First-principles data

compound, system, method, remark, result
(101) face of alpha-cristobalite SiO₂ carrying 4.9 hydroxyls per square nanometre as single silanols, "N atom (in Cl2H2HfN; bonded to 2 H and Hf; accepting an H bond from O) of the adsorbed product of the step O-HfCl3* + NH3 → O-HfCl2(NH2)* + HCl (earlier: HfCl4 binds at O-H and loses Cl as HCl), surface coverage 0.61 nm⁻²", r²SCAN+rVV10, the product may have lower forms, r(N-H) 1.01 Å; r(N-Hf) 2.05 Å; H···acceptor distance of the hydrogen bond accepted from O 1.82 Å; z coordinate relative to the highest non-hydrogen atom of the slab without adsorbate 1.4 Å
low-density a-InGaZnO₄ model with ρ = 4.75 g·cm⁻³, "Zn atom (bonded to 4 O; 2.47 Å from the defect) at an O vacancy holding two H (charge +2; as one H on metal and a hydroxyl; the missing O was bonded to 2 In and 1 Ga; nearest metals Ga at 1.7 Å, In at 2.0 Å, In at 2.3 Å, In at 3.6 Å and Zn at 4.6 Å)", r²SCAN, "not checked against measurements; a learned potential made the glass; without the cell's charged background, about 0.2 eV higher per unit of positive charge; with the core hole its sign may differ", initial-state Zn 1s core-level shift (CLS) from the mean Zn binding energy in the defect-free film 0.07 eV; initial-state ΔBE(Zn 1s) vs. the same atom without the defect 0.59 eV